{"compound": "PtPd2Zn", "space_group": "#47", "method": "PET-MAD-S 1.6 (machine-learned potential)", "formation energy [eV per atom]": -0.37}
{"compound": "GeSi4C4Sn", "space_group": "#156", "method": "PET-OMat-S (machine-learned potential)", "formation energy [eV per atom]": 0.23}
{"compound": "Fe2Rh4SnPb", "space_group": "#65", "method": "GGA-PBEsol", "formation energy [eV per atom]": -0.11}
{"compound": "Ti4In3", "space_group": "#191", "method": "optB88-vdW", "formation energy [eV per atom]": 0.02}
{"compound": "Mn2Fe2In3Ga", "space_group": "#69", "method": "SevenNet-l3i5 (machine-learned potential)", "remark": "not the ground state; doubtful: it relaxed to a cell whose proportions differ from the given one's by over 8%", "formation energy [eV per atom]": 0.21}
{"compound": "InAlAsSb", "space_group": "#156", "method": "r²SCAN", "formation energy [eV per atom]": -0.35}
{"compound": "MgTiPtPd", "space_group": "#216", "method": "r²SCAN", "formation energy [eV per atom]": -0.81}
{"compound": "TaGeSi", "space_group": "#65", "method": "HSE", "formation energy [eV per atom]": -0.32}
{"compound": "W4CuAgAl6", "space_group": "#12", "method": "HSE", "formation energy [eV per atom]": 0.08}
{"compound": "cubic SrF2", "space_group": "Fm-3m", "system": "started as Pnma", "method": "RPA@r²SCAN", "remark": "doubtful: a label or description may not fit the structure that was computed", "formation energy [eV per atom]": -4.19, "measured": "formation enthalpy = -290.9 kcal/mol (CaF2 type, 298 K)"}
{"compound": "Ru4CoNi5", "space_group": "#10", "method": "GGA-PBEsol", "formation energy [eV per atom]": 0.14}
{"compound": "YRu2Cu2C", "space_group": "#123", "method": "r²SCAN", "formation energy [eV per atom]": -0.13}
{"compound": "Mg3RhAg2", "space_group": "#123", "method": "vdW-DF", "formation energy [eV per atom]": -0.38}
{"compound": "diiron carbide", "space_group": "#140", "method": "r²SCAN", "formation energy [eV per atom]": 0.42, "measured": "Fe2C (phase not stated): formation enthalpy = 4.93 kcal/mol (298 K)"}
{"compound": "YAuAgAl", "space_group": "#216", "method": "WC", "formation energy [eV per atom]": -0.60}
{"compound": "AlLaCu", "space_group": "P4/nmm", "method": "r²SCAN+SOC", "formation energy [eV per atom]": -0.36}
{"compound": "Sn2TiS2Se4", "space_group": "P3m1", "method": "r²SCAN+rVV10", "formation energy [eV per atom]": -0.77}
{"compound": "calcium trisulfide", "space_group": "#41", "method": "PET-OMat-S+D3(BJ) (machine-learned potential)", "formation energy [eV per atom]": -1.16}
{"compound": "SbAsTe3", "space_group": "#8", "method": "HSE06+D3(BJ)", "formation energy [eV per atom]": -0.05}
{"compound": "Os6AlSi", "space_group": "#123", "method": "optB88-vdW", "formation energy [eV per atom]": 0.32}
{"compound": "ordered GeS0.25Te0.75", "space_group": "#166", "method": "GGA-PBEsol", "formation energy [eV per atom]": -0.12}
{"compound": "PdAuNiSn", "space_group": "P3m1", "method": "MACE-MPA-0 (machine-learned potential)", "formation energy [eV per atom]": -0.06}
{"compound": "Sn3Se2Te", "space_group": "#11", "method": "WC", "remark": "doubtful: it includes the strain energy of another functional's geometry", "formation energy [eV per atom]": -0.43}
{"compound": "Cs3Br2Cl", "space_group": "#63", "method": "mBEEF", "formation energy [eV per atom]": -2.13}